| Formula | Space group | System | Method | Remark | Result |
|---|---|---|---|---|---|
| layered hexagonal (held flat) GaN with Zn on 4.17% of the cation sites and Sn on 4.17% of the cation sites | - | stress-free, one quasi-random Ga44Zn2Sn2N48 cell | LDA | not checked against measurements | a-axis length 3.293 Å; c lattice parameter 4.701 Å |
| 4H-SiC | - | Ir-on-Si substitution, 4H polytype, charge 0, spin 1/2, on the hexagonal site of Si, about Cs symmetry, nucleus: C with 4 Si at 1.88 to 1.89 Å, 4.76 Å from the atom with the most spin, mean of 2 alike | DD-PBE0 on HSE06 geometries | - | A_iso(¹³C) 18.9 MHz; axial component b of the carbon-13 hyperfine tensor (A∥ = a + 2b) 1.61 MHz; site spin magnetisation (Voronoi-cell integration) 0.018 electrons |
| low-cristobalite SiO2 (101) facet terminated by single silanols at 4.9/nm² | - | C atom (in C8H21HfN2S; bonded to 3 H and C; one of 4 alike) of the adsorbed product of the step O-Hf(NEt2)3* + H2S → O-Hf(NEt2)2(SH)* + HNEt2 (earlier: Hf(NEt2)4 binds at O-H and loses NEt2 as HNEt2), 0.61 nm⁻² coverage | r²SCAN ΔSCF on r²SCAN+rVV10 geometries | its lab check passed, but had no case like this; the product may have lower forms | BE(C 1s) relative to E_vac of the surface prior to adsorption (single-line experimental calibration) 289.84 eV |
| (111) facet of CdF2 | - | reaction Cd(C2H5)* + F* → Cd vacancy + CdF(C2H5)(g) at a top Cd atom (originally bonded to 7 F), lateral cell area of 1.50 nm² | HSE06-D3(BJ)//r²SCAN+rVV10 | not checked against measurements; a state may be metastable | E_des of the etch product 2.71 eV |
| wurtzite AlN | P63mc | Co on Al's site, charge -1, spin 3/2, about C3v symmetry | HSE06 | - | net unpaired spin on all aluminum atoms combined 0.07 electrons; net unpaired spin on all cobalt atoms combined 2.65 electrons; net unpaired spin on all nitrogen atoms combined 0.28 electrons |
| amorphous In-Ga-Zn oxide (In:Ga:Zn = 3:2:1) | - | O atom (bonded to 1 In and 2 Zn; 3.81 Å from the defect) at interstitial H (charge -1; as a hydroxyl; nearest metals Ga at 2.4 Å, Ga at 2.5 Å, Zn at 2.5 Å, In at 2.7 Å and In at 2.7 Å) | r²SCAN | such values missed their lab check; a learned potential made the glass; it may ionize in a larger cell; metals trap two of the electrons, and in HSE06 such forms are almost never as stable as charge +1 | ¹⁷O C_Q 4.68 MHz; η_Q 0.49 |
| diffusive transport of nitrogen along the Σ5[001](310) symmetric tilt GB in tungsten (bcc) | - | - | RPBE | the same calculation in r2SCAN missed its lab check | substitutional nitrogen energy relative to the most stable nitrogen state there 1.76 eV; energy of interstitial N above the most favourable N configuration there 0.00 eV |
| amorphous oxide of In and Ga in the atomic ratio 2:1 | - | 15 non-hydroxyl O atoms (those within 4 Å of the defect) at two interstitial H from a split H2 (charge 0; as one H on metal and a hydroxyl; the metals nearest to either H are In at 1.7 Å, Ga at 2.5 Å, In at 2.7 Å, In at 2.8 Å and In at 3.0 Å) | r²SCAN | not checked against measurements; a learned potential made the glass | site-averaged initial-state O 1s CLBE shift relative to the same sites without the defect -0.05 eV |
| wurtzite BeO | - | La-on-Be substitution, charge state +1, free-carrier scattering neglected, defect concentration 1 × 10²⁰ cm⁻³, T = 300 K, RTA | HSE06 (partly with r²SCAN force constants) + T-matrix and Boltzmann transport | the same calculation in r2SCAN missed its lab check on dopants that give free carriers; the defect's scattering is probably a little low | frequency below which phonons carry 50% of the heat 10 THz; MFP at the 50% point of the phonon thermal conductivity accumulation function 32 nm |
| substitutional Ir impurity at a lattice site 4.4 Å beneath the (10-11) surface of Ru | - | - | r²SCAN+rVV10 on rescaled rev-vdW-DF2 geometries | the same calculation in rev-vdW-DF2 missed its lab check on pure metals | substitution energy E_sub (Ir on the Ru site, elemental solid reference states) -0.24 eV |
| Si2H6 adsorbed on Si-terminated NbSi2(10-12) precovered with 6.5 Br per nm² | - | simulation cell of 1.53 nm² in the surface plane | rev-vdW-DF2 | the surface itself rearranges; an adsorbed state may be short-lived | q_ads (Bader) -0.01 e; work-function difference between the surface with and without the adsorbate 0.02 eV; maximum harmonic vibrational wavenumber of the adsorbate 2167 1/cm |
| isolated slab with 6 metal-atom layers built from bulk ferroelectric Pca21 ZrO2 in the (100) orientation | - | c as the polar axis, adsorbate-free 1×2 supercell of area 51 Å² containing 2 Lu_Zr and 1 V_O, dopants in the first cation layer from the surface | one-shot HSE06 on r²SCAN+rVV10 orbitals and geometries | not checked against measurements; the doped film is only metastable; the k-mesh can miss a band edge; 4f levels left out | ionisation energy I for the face near the dopant sites 7.80 eV; ionization potential on the side away from the dopants 8.34 eV; E_EA at the dopant-side face 2.72 eV; E_EA at the face opposite the dopant side 3.26 eV; calculated band-gap energy (counting any surface states) 5.08 eV |